First-principles data

LiGa(110)/ScPtSb(110) interface / r²SCAN+rVV10 / shortest nearest-neighbor distance across the interface 2.57 Å / dipole potential step across the interface 0.31 eV